[r2SCAN+rVV10] triclinic C₁₈H₂₈N₂O₂ (P-1): K_0 = 12 GPa
[r²SCAN] trigonal Tb₂O₂S (P-3m1): K_0 = 130 GPa
[r2SCAN+rVV10] trigonal GeB₂O₃F₂ (P31m): K_0 = 76 GPa
[r²SCAN] orthorhombic Ga₂BaSi₂ (Cmcm): K_0 = 59 GPa
[r2SCAN+U] GdVO3 (Pc): K_0 = 132 GPa
[r2SCAN+rVV10] monoclinic Sr₆SeS₅ (C2/m): K_0 = 53 GPa
[r²SCAN] tetragonal Ru₄MgSi₃ (P4/mmm): K_0 = 243 GPa
[r²SCAN] tetragonal Mg₂BaF₆ (P4/mmm): K_0 = 80 GPa
[r2SCAN+U+rVV10] monoclinic Cr₃O₈ (C2/m): K_0 = 37 GPa
[r2SCAN+rVV10] monoclinic C₁₀H₁₈N₂O₈Zn (P2₁/c): K_0 = 20 GPa
[r²SCAN] rhombohedral GaMn₃Zr₂ (R-3m): K_0 = 92 GPa
[r²SCAN] orthorhombic Pt₄Sc₄Y₃ (Immm): K_0 = 99 GPa
[r²SCAN] NaPrO2 (I41/amd): K_0 = 90 GPa
[r²SCAN] tetragonal CaSF (I4/mmm): K_0 = 66 GPa
[r²SCAN] cubic AlFe₄Y (F-43m): K_0 = 81 GPa
[r²SCAN] Ba2ScZrO6 (Fm-3m): K_0 = 142 GPa